Computed values

r2SCAN gives the Y2B4C(103) surface [Immm, no. 71] a surface energy of 1.9 J/m².
r2SCAN gives the YRh4Ge2(102) surface [Pnma, no. 62] a surface energy of 1.8 J/m².
r2SCAN predicts that the (11-21) surface of SrPd3Zn2 [P6/mmm] has a surface energy of 1.2 J/m².
r2SCAN predicts that the (112) surface of MgZr3Pd12 [P4/mmm] has a surface energy of 1.9 J/m².
r2SCAN predicts that the Cs2S2(101) surface [Immm, no. 71] has a surface energy of 0.2 J/m².
r2SCAN predicts that the U2NiGe2(20-1) surface [C2/m, no. 12] has a surface energy of 1.1 J/m².
r2SCAN gives the BaMg5Ga3(001) surface [Cmcm, no. 63] (remark: perhaps lowered by a distortion) a surface energy of 0.8 J/m².
r²SCAN+rVV10 gives the Nb3Mo3AlSn(10-10) surface [R3, no. 146] a surface energy of 2.8 J/m².
r2SCAN predicts that the LaMn4Al8(100) surface [I4/mmm, no. 139] has a surface energy of 1.4 J/m².
r²SCAN+rVV10 gives the GaC3NH12(21-31) surface [R3m, no. 160] a surface energy of 0.1 J/m².
r2SCAN gives the Mg2Pd6P(101) surface [Immm, no. 71] a surface energy of 1.4 J/m².
r2SCAN predicts that the RhCuB(010) surface [Fdd2, no. 43] has a surface energy of 1.9 J/m².
r2SCAN gives the (101) surface of Cd4O3Se [I-42m] (remark: perhaps lowered by a distortion) a surface energy of 0.7 J/m².
r²SCAN+rVV10 predicts that the BaOsSi(001) surface [P4/nmm, no. 129] has a surface energy of 0.2 J/m².
r2SCAN gives the LiSrCu(100) surface [C2/m, no. 12] a surface energy of 0.4 J/m².
r2SCAN predicts that the (001) surface of Nd4InTe3 [I4/mmm] has a surface energy of 0.6 J/m².
r2SCAN gives the Al5Sb3Te3(33-1) surface [Cm, no. 8] a surface energy of 0.5 J/m².
r2SCAN gives the La2ZnIrO6(010) surface [P2_1/c, no. 14] a surface energy of 1.3 J/m².
LDA gives the MoCr3(201) surface [Cmcm, no. 63] (no spin) a surface energy of 3.6 J/m².
r²SCAN+D4 predicts that the alpha-As2Te3(201) surface [C2/m, no. 12] has a surface energy of 0.2 J/m².
PBEsol predicts that the D019 Ti3In(10-10) surface has a surface energy of 1.9 J/m².
r²SCAN+rVV10 predicts that the HgCd4Te5(211) surface [I-4, no. 82] has a surface energy of 0.4 J/m².
r2SCAN gives the LaAgSe2(110) surface [P2_1/c, no. 14] a surface energy of 0.5 J/m².
r²SCAN+rVV10 predicts that the scheelite-type AgReO4(213) surface has a surface energy of 0.5 J/m².